Simulation summary

- adsorbate-free Ir(111), surface Ir atom (bonded to 9 Ir, and to N and Zr of the adsorbate; 0.2 Å above the adsorbate-free surface's top heavy atom; one of 2 alike) beside reacted ZrCp(NMe2)3 (split into C9H17N2Zr (on Ir) and C2H6N (on Ir)), adsorbed at a surface density of 0.98 × 10¹⁴ per cm²: r2SCAN ΔSCF on r2SCAN+rVV10 geometries (remark: its lab check passed, but had no case like this; other products may be lower) binding energy of the Ir 4f7/2 photoemission line (zero at the Fermi level, calibrated using one measured line) 60.68 eV, Ir 4f7/2 chemical shift referenced to the substrate's own Ir 4f7/2 line -0.13 eV, Ir 4f7/2 XPS shift due to initial-state effects, measured from the substrate's own peak -0.25 eV, ΔBE_final(Ir 4f7/2) vs. substrate peak 0.12 eV